* Cs2HfS3 (space group Cmcm): r²SCAN+rVV10 square root of the a-axis mean-square displacement of S at 298 K 0.172 Å, rms displacement u_rms of S along [010] at T = 298 K 0.152 Å, root-mean-square displacement of sulfur along the c axis at 298 K 0.135 Å
* hafnium tungstate (HfW2O8) (space group P213), p-type carriers: r²SCAN with spin–orbit coupling (remark: The holes are so heavy that they may hop rather than move in bands, which the calculation assumes) 600 K Seebeck coefficient when doped to 1e+18 carriers per cubic centimeter 799 μV/K, 600 K Seebeck coefficient when doped to 1e+19 carriers per cubic centimeter 601 μV/K, 600 K Seebeck coefficient when doped to 1e+20 carriers per cubic centimeter 402 μV/K, 600 K Seebeck coefficient when doped to 1e+21 carriers per cubic centimeter 201 μV/K
* Ag2GaBO4 (space group I-4), electrons as charge carriers: r²SCAN with spin–orbit coupling (remark: The undoped crystal's own electrons and holes change the coefficient by 10 μV/K or more up to 10¹⁸ per cm³ at 900 K, and the second set's often at heavier doping and lower temperature too. Those values hang on the gap, and on giving electrons and holes the same relaxation time. r2SCAN usually makes a gap too narrow. HSE06 gives these bands a gap of 2.03 eV) peak relaxation-time-normalized power factor at 300 K 2.3 ×10¹⁰ W/(m K² s), peak relaxation-time-normalized power factor at 600 K 6.4 ×10¹⁰ W/(m K² s), peak relaxation-time-normalized power factor at 900 K 12 ×10¹⁰ W/(m K² s)
* Zr3WN6 (space group Cmc21): r2SCAN refractive index for light polarized along the a axis 2.938, index of refraction for b-polarized light 2.857, n (E ∥ c) 3.054